{"compound": "tetragonal calcium titanate", "system": "+2.4% strain applied along the [100] axis", "method": "GW (G0W0@r2SCAN)", "theoretical electronic band gap [eV]": 3.86, "experiment": "unstrained CaTiO3 (orthorhombic, Pnma): band gap 3.6 eV"}
{"compound": "Hg2ZnSb2", "space_group": "P3m1", "system": "+0.5% biaxial strain in the (0001) plane", "method": "HSE06", "theoretical electronic band gap [eV]": 0.00}
{"compound": "tetragonal tungsten carbide", "space_group": "P4/nmm, tetragonal", "method": "HSE06", "theoretical electronic band gap [eV]": 0.00, "experiment": "WC (P-6m2): band gap 0 eV (a metal, no gap)"}
{"compound": "tetragonal intermetallic BaMgCu", "space_group": "P4/nmm, tetragonal", "method": "r2SCAN", "elastic stiffness coefficient c33 [GPa]": 11.58, "elastic stiffness coefficient c44 [GPa]": 10.38, "ν_VRH": 0.235, "longitudinal sound speed in the polycrystalline material [km/s]": 2.583, "aggregate shear-wave velocity V_S [km/s]": 1.520, "Debye temperature derived from elastic moduli [K]": 160.9}
{"compound": "orthorhombic Ag3SCl2", "space_group": "Immm, orthorhombic", "method": "SevenNet-l3i5 (machine-learned potential)", "remark": "doubtful: it relaxed to a cell whose proportions differ from the given one's by over 8%", "lowest optical phonon frequency at Γ (imaginary shown as negative) [1/cm]": 35.98}
{"compound": "Cr3Si-type PtV3", "system": "at 1.5 gigapascals", "method": "HSE06", "theoretical electronic band gap [eV]": 0.00, "experiment": "PtV3 (A15, Pm-3n) at ambient pressure: band gap 0 eV (a metal, no gap)"}
{"compound": "hexagonal Mn3N (manganese nitride)", "space_group": "P6322, hexagonal", "method": "LDA", "largest local magnetic moment (spin contribution) [μB]": 2.427}
{"compound": "CaMgZn2Se4", "space_group": "Imm2", "method": "PBEsol", "energy relative to the Amm2 ordering [meV/atom]": 4.610}
{"compound": "NaSnCl3", "space_group": "Pm", "method": "SevenNet-l3i5 (machine-learned potential)", "enthalpy of formation [eV/atom]": -1.35}
{"compound": "hexagonal Ta2GaSi (tantalum gallium silicide)", "space_group": "P63/mmc, hexagonal", "method": "PET-OMat-S (machine-learned potential)", "remark": "without LO-TO splitting", "highest phonon wavenumber at q = 0 (without LO–TO splitting) [1/cm]": 447}
{"compound": "Cu9InSn2", "space_group": "P-6m2", "system": "on the lattice of Ag9InSn2", "method": "LDA", "D(E) averaged from about 0.4 eV below to about 0.4 eV above E_F [states/eV per atom]": 0.351}
{"compound": "monoclinic Sc2MnC2 (scandium manganese carbide)", "space_group": "C2/m, monoclinic", "method": "PBEsol", "remark": "doubtful: two programs disagree under PBEsol", "reflectance at 589 nm [%]": 43.14, "absorption index k at 589 nm": 2.263}